{"compound": "Tc5ZnGa3Si6", "space_group": "Cc", "method": "r²SCAN", "theoretical band gap [eV]": 0.9}
{"compound": "BiNaRb₂Cl₆", "space_group": "R3̄", "system": "temperature: 300", "method": "PET-OMAD, anharmonic (SCPH), at 300 K (on a structure that the potential relaxed and DFT didn't)", "volume at 300 K by SCPH in a learned potential [Å³ per atom]": 31.49}